| Crystal | Symmetry | Case | Functional | Ionization potential [eV] | experiment |
|---|---|---|---|---|---|
| TiSrN2 | - | (100)-oriented film, roughly 10 Å in thickness, outermost Ti sites occupied by Hf | DFT-r2SCAN | 3.02 | - |
| AuHfN | R-3m | (11-20) slab, 10.5 Å slab | vdW-DF-C09 | 4.04 | - |
| InGaB2As4 | P1 | (010) surface, 3.7 Å film | DFT (LDA) | 5.28 | - |
| TeO2 | Ima2 | (0 1 0) slab, 13.1 Å slab | DFT-r2SCAN | 7.09 | - |
| scheelite-type RbO4I | - | (0 0 1) slab, 6.5 Å slab | SCAN | 8.01 | - |
| scheelite-type VScO4 | - | (0 0 1) slab, 7.9 Å slab | HISS | 9.60 | - |
| CuBSSe | Cc | (010) surface, 3.6 Å film | r²SCAN+SOC | 5.69 | - |
| CuC3NH4I | P-1 | 2D slab, 1 layer thick | HSE06+D3 | 5.09 | - |
| SnCsFBr2 | P21/m | (0 1 0) slab, 10.9 Å slab | vdW-DF3-opt1 | 5.17 | - |
| MoRbPO5Cl | P4/nmm | (1 0 0) slab, 9.7 Å slab | DFT-PBEsol | 4.92 | - |
| La2MgO4 | Cmce | (1 1 0) slab, 7.5 Å slab | DFT-PBEsol | 4.64 | - |
| Sb2S3 | P21/c | 2D slab, 4-layer-thick film | rVV10 | 5.70 | - |
| In2Zn2O5 | R3m | (11-20) slab, 3.4 Å slab | DFT-PBEsol | 5.79 | - |
| Cd4ZnO5 | R3m | (11-20) surface, 5.2 Å film | vdW-DF-C09 | 5.49 | - |
| LuLiTe2 | R-3m | (11-20) slab, 6.3 Å slab | DFT-HSE06 | 4.84 | - |
| Ge4SSe2Te | Pm | sheet, 1 layer | DFT (LDA) | 4.87 | - |
| Bi2Sr4O | I4mm | (1 0 0) slab, 5.0 Å slab | DFT (LDA) | 2.06 | - |
| ZnKP | P-6m2 | (11-20) slab, 6.0 Å slab | DFT-PBEsol | 3.82 | - |
| SiAs | - | 2D slab | DFT (LDA) | 5.57 | - |
| ordered Mg0.5Cd0.5S0.25Te0.75 | Cm | (0 1 0) slab, 6.7 Å slab | r²SCAN+D4 | 5.77 | - |
| K2CsAt3 | P-3m1 | (11-20) slab, 10.4 Å slab | DFT-HSE06 | 5.68 | - |
| Cs2TeCl4Br2 | I4/mmm | (1 0 0) slab, 15.1 Å slab | DFT-r2SCAN | 6.51 | - |
| KCNSe | P21/c | (0 1 0) slab, 3.7 Å slab | DFT-PBEsol | 5.26 | - |
| Ba2HgO2Br2 | C2/m | (010) surface, 4.2 Å film | mBEEF | 6.42 | - |
| fluorite CaF2 | - | (3 1 1) slab, 11.4 Å slab | vdW-DF3-opt2 | 7.55 | CaF2 (Fm-3m): ionisation energy 11.96 eV (printed as work function, Fermi energy plus half the gap) |
| InGaNAs | Cm | (010) surface, 5.5 Å film | DFT-r2SCAN | 4.97 | - |
| SnO | P212121 | (0 1 0) slab, 8.2 Å slab | DFT-PBEsol | 5.30 | SnO (P4/nmm): ionisation energy 4.65 eV (film, p-type, measured in air, photoelectron spectroscopy in air) |
| GaAl4AsSb4 | R3m | (11-20) surface, 6.4 Å film | DFT-r2SCAN | 5.18 | - |
| SrBaPBr | R3m | (11-20) slab, 4.5 Å slab | MS0 | 3.28 | - |
| SnSr2O2S2 | C2/m | (0 1 0) slab, 9.5 Å slab | DFT-PBEsol | 3.68 | - |
| KBrF6 | R-3m | (11-20) slab, 11.5 Å slab | HISS+SOC | 9.43 | - |
| AmOCl | P4/nmm | (1 0 0) slab, 5.9 Å slab | HSEsol | 5.19 | - |